DFT results

| Formula | System | Functional | Remark | Principal ²⁹Si hyperfine value (smallest in size) [MHz] | Principal ²⁹Si hyperfine value (middle in size) [MHz] | Principal ²⁹Si hyperfine value (largest in size) [MHz] |
|---|---|---|---|---|---|---|
| Si | interstitial Ru atom, charge 0, spin 1, about Td symmetry, nucleus: Si with 4 Si at 2.33 to 2.39 Å and 1 Ru at 2.44 Å, 2.44 Å from the atom with the most spin, mean of 4 alike | HSE06 | the isotropic part lacks core polarization | -0.01 | -12.2 | -12.2 |